DFT results

Sr2PbB3P3O15 [C2], +1% uniaxial strain along [100]; r2SCAN; lattice constant a 12.04 Å; lattice constant b 6.860 Å; lattice constant c 6.840 Å; density 4.398 g/cm³; mean distance to the nearest neighbour 1.615 Å; shortest distance from B to its first shell of neighbours 1.434 Å
ordered Cd0.5Hg0.5S0.5Se0.5 [I-4m2, #119]; r2SCAN; volume 28 Å³/atom
La4O3 [I4/mmm, #139]; r2SCAN; lattice constant a 5.128 Å; lattice constant c 10.55 Å; density 7.223 g/cm³; mean distance to the nearest neighbour 2.558 Å; shortest distance from La to its first shell of neighbours 2.550 Å; longest distance from La to its first shell of neighbours 2.638 Å
AlSb [Cm]; PBEsol+D3(BJ) (remark: doubtful: it includes the strain energy of another functional's geometry); energy of formation 0.2 eV/atom; vs experiment: AlSb (F-43m): formation enthalpy = -50.2 kJ/mol
Ti3Mo5 [P4/mmm, #123], -2.4% biaxial strain in the (110) plane; PET-OMat-S (machine-learned potential); volume 16 Å³/atom
Li2CuIn [F-43m], on the lattice of Li2AgIn; LDA; density of states within about 0.2 eV of the Fermi level 0.355 states/eV per atom; mean Fermi velocity 9.291 10⁵ m/s
Ti4CrN4 [I4/m, #87]; LDA; net moment 0.0 μB/atom
PbGe2SSe2 [Imm2, #44], at 4 GPa; LAK; onset of strong absorption (10 per μm) 1.534 eV; reflectance at 589 nm 46.68 %; refractive index at 589 nm 4.650; extinction coefficient at 589 nm 1.720; refractive index at 193 nm 1.105; extinction coefficient at 193 nm 2.012
PtNi7 [P-6m2, #187], +1% uniaxial strain along [11-20]; SevenNet-0 (machine-learned potential); energy relative to the unstrained cell 0.661 meV/atom; uniaxial stress, positive in tension 1.809 GPa
beta-SnS [Cmcm], +1.6% uniaxial strain along [010], other dimensions held; TASK; onset of strong absorption (10 per μm) 2.048 eV; reflectance at 589 nm 40.50 %; refractive index at 589 nm 4.424; extinction coefficient at 589 nm 0.569; refractive index at 193 nm 1.342; extinction coefficient at 193 nm 2.042; vs experiment: unstrained SnS (orthorhombic): refractive index = 3.6 (single crystal, infrared, extrapolated to zero wavelength, excluding lattice and free-carrier parts, infrared reflection)
kesterite Cu2ZnSnSe4 [I-4, #82], -3% uniaxial strain along [100]; r2SCAN; lattice constant c 11.52 Å; density 5.670 g/cm³; mean distance to the nearest neighbour 2.435 Å; shortest distance from Zn to its first shell of neighbours 2.458 Å; longest distance from Zn to its first shell of neighbours 2.460 Å; mean transverse strain 1.177 %; vs experiment: unstrained Cu2ZnSnSe4 (I-4): a = 5.696, c = 11.385 Å (powder, XRD); unstrained Cu2ZnSnSe4 (tetragonal, I-4): density = 5.68 g/cm³
Ga4Al4Te3SeS4 [P3m1], -3% uniaxial strain along [11-20]; SevenNet-0+D3(BJ) (machine-learned potential); energy relative to the unstrained cell 3.178 meV/atom; uniaxial stress, positive in tension -1.371 GPa